Computed values

formula  case  functional  remark  result
GaN  Cu-for-Ga substitution (Cu_{Ga}), charge 0, spin 1, about Cs symmetry, nucleus: Ga with 4 N at 1.94 to 1.95 Å, 3.23 Å from the atom with the most spin, mean of 2 alike  r2SCAN on HSE06 geometries  -  ⁶⁹Ga quadrupole coupling constant -3.63 MHz; site spin magnetisation (Voronoi-cell integration) -0.001 electrons
oxygen vacancy (V_O) in the vicinity of the Al2O3/GaN(0001) interface  N-face (000-1) GaN/a-Al2O3 interface 2, site 3.2 Å into the Al2O3, bonded to 3 Al  TASK  one site in one model; the glass itself may hold the carrier; includes a wider rearrangement of the stack; not converged with the cell's size; a lower structure may be missing; the same calculation in HSE06 missed its lab check  ε(+2/+1) − E_VBM, GaN 2.34 eV
H-capped germanium (100)-(2×1) surface, one H on each atom of the dimers  reaction Ge2H6 → GeH3* + GeH3*, A = 1.28 nm² per cell  optB88-vdW//r2SCAN+rVV10  r2SCAN+rVV10 missed its lab check on barriers  activation barrier relative to the adsorbed state 2.21 eV; TS energy relative to separated reactants 1.75 eV
cleavage of the NbBr–O bond in gas-phase NbOBr  -  PBE0-D3(BJ)//ωB97X-D3(BJ)  not checked against measurements  bond dissociation energy (BDE) at 0 K 7.28 eV
Si  complex of substitutional Ga and substitutional Zn (Ga_{Si}–Zn_{Si}), ground-state configuration in each charge state  hybrid DFT (HSE06)  -  change in charged-state formation energy at E_F = VBM, q = -1, hydrostatic ΔV/V = -1.5% 74 meV; change in charged-state formation energy at E_F = VBM, q = -1, hydrostatic ΔV/V = +1.5% -79 meV; change in defect formation energy at -2% biaxial strain in the (001) plane, most favorable orientation, charge state -1, Fermi level at the VBM -35 meV; change in defect formation energy at +2% biaxial strain in the (001) plane, most favorable orientation, charge state -1, Fermi level at the VBM -343 meV; ΔE_form (-1% strain, uniaxial stress ∥ [110], q = -1, E_F at VBM, most stable orientation) -102 meV; ΔE_form (+1% strain, uniaxial stress ∥ [110], q = -1, E_F at VBM, most stable orientation) -113 meV
amorphous InGaZnO4 generated with a cooling rate of 270 K/ps  Ga atom (bonded to 4 O; 2.77 Å from the defect) at interstitial H (charge -1; as a hydroxyl; nearest metals Zn at 2.5 Å, Ga at 2.6 Å, Zn at 2.6 Å, Ga at 2.8 Å and In at 2.8 Å)  DFT (r2SCAN)  such values missed their lab check; a learned potential made the glass; it may ionize in a larger cell; metals trap two of the electrons, and in HSE06 such forms are almost never as stable as charge +1  ⁷¹Ga C_Q -20.0 MHz; EFG asymmetry parameter η 0.27
electron-induced dipolar dissociation of gaseous Zr(O)H2 into O⁻ and ZrH2⁺  -  ωB97M-V//ωB97X-D3(BJ)  not checked against measurements; unsure, as CCSD(T) disagrees  0 K thermochemical threshold energy 13.25 eV
reaction BF2(NH2)(g) + e⁻ → BF(NH2)⁻(g) + F(g)  -  PBE0-D3(BJ)//ωB97X-D3(BJ)  not checked against measurements  0 K thermochemical threshold energy 6.84 eV
interstitial O2 molecule in a-InZnO with In:Zn = 2:1  at a site beside a void where it rests at charge 0 as a triplet O2 molecule, with O bonded to Zn at 2.18 Å, In at 2.62 Å, and O bonded to In at 2.59 Å  HSE06 (relaxed in HSE06)  a learned potential made the glass; not checked against measurements, and a related check on crystals missed; one site in one model; includes a lasting rearrangement of the glass  effective electron correlation energy (U) 0.95 eV
regular As-As bond near the Al2O3/As-terminated In0.5Ga0.5As(001) interface  1.2 Å into the In0.5Ga0.5As from interface 1, the upper As-terminated (001) face of In0.5Ga0.5As against Al2O3, total charge 0, reaction: among the atoms of As-As + HF, a step that breaks As-As, Al-O and F-H and forms As-As, As-H, Al-F and Al-F  HISS  one path at one site in one model; a more direct path may be much lower; an end point may not be fully relaxed; not checked against measurements  E_a (forward) 0.24 eV; barrier height for the reverse reaction 2.01 eV
aqueous [HfCl4(OH)2]²⁻ ion  octahedral, S = 0  B3LYP-D4/C-PCM with 12 explicit outer waters  -  Hf–Cl bond length (avg.) 2.580 angstrom; mean bond length ⟨Hf–OH⟩ 1.991 angstrom; number of hydrogen bonds donated to outer-sphere water molecules 2; H-bond count with outer waters (solute as acceptor) 9
cubic Dy2O3  B on Dy's site, on the 8a site with 6 O neighbours at a mean 2.28 Å, with chemical potentials relative to the elements of 0 eV for B and 0 eV for Dy  r2SCAN with HSE06 band edges + a polaron self-interaction correction  the guest's 4f shell is frozen; not checked against measurements  ΔE_f(q = +1) with the Fermi energy at the VBM 4.03 eV
reaction Ir(MeCp)(cod)* → Ir(cyclo[CCH2CH2CHCHCH2CH2CH])(MeCp)* + H* on Ir(111) precovered with 1.2 (MeCp) per nm²  1.61 nm² cell, cod: 1,5-cyclooctadiene  harmonic transition-state theory on r2SCAN+rVV10//rev-vdW-DF2  the same calculation in rev-vdW-DF2 missed its lab check on clean surfaces' barriers; the barrier may be too high, as the path starts above the reactants' lowest state; any barrier to entering the layer is left out; may be too fast, as any rise to the separated fragments isn't counted  log10 of the reactive sticking coefficient at 300 °C, neglecting site blocking by the layer 0.0
Si–N bond cleavage by H3PO4 together with H3O⁺ in the silicon nitride cluster model Si(NH2)2F-NHSiH3 in aqueous solution  explicit solvation by 3 extra waters, 1 molar etchant in preassociated form, associative channel  ωB97M-V/C-PCM//B3LYP-D4  this method missed its lab check  Gibbs free energy of the fourth transition state (H transfer) relative to the separated reactants at 25 °C -85.5 kJ/mol; ΔG for forming the fourth intermediate, an adduct, from the isolated reactants at 25 °C -112.6 kJ/mol; free energy of intermediate 5 (adduct) at 25 °C with respect to the separated reactants -141.3 kJ/mol; Gibbs free energy of TS6 (Si-N bond cleavage) relative to the separated reactants at 25 °C -92.8 kJ/mol; Gibbs energy ΔG of the post-reactive complex relative to the reactants at infinite separation (25 °C) -124.0 kJ/mol
amorphous In-Zn oxide (In:Zn = 1:1)  In atom (neighbours O at 2.09, 2.09, 2.11, 2.23, 2.29 and 2.59 Å; nearest metal Zn at 2.89 Å; 4.53 Å from the defect) at interstitial H (charge 0; as H on metal; nearest metals Zn at 1.8 Å, Zn at 1.8 Å, Zn at 2.9 Å, Zn at 3.1 Å and In at 3.6 Å)  DFT (r2SCAN)  a learned potential made the glass; this method's Ga and In couplings were 30 to 70% too small in two measured radicals; the isotropic part lacks core polarization; this form is never the stable one in HSE06  a_iso(¹¹⁵In) -26.1 MHz; weakest principal hyperfine coupling to the indium-115 nucleus -24.5 MHz; intermediate-magnitude principal value of the ¹¹⁵In hyperfine tensor -26.7 MHz; principal ¹¹⁵In hyperfine coupling constant of greatest magnitude -27.2 MHz
amorphous mixed oxide of indium, gallium and zinc in the atomic proportions 1:3:6  O atom (bonded to 4 Zn; 3.58 Å from the defect) at interstitial H (charge -1; as a hydroxyl; nearest metals Ga at 2.4 Å, Zn at 2.5 Å, Zn at 2.6 Å, Zn at 2.7 Å and Ga at 2.9 Å)  LAK on r2SCAN geometries  such values missed their lab check; a learned potential made the glass; metals trap two of the electrons, and in HSE06 such forms are almost never as stable as charge +1; includes a lasting rearrangement of the glass  ¹⁷O C_Q 0.69 MHz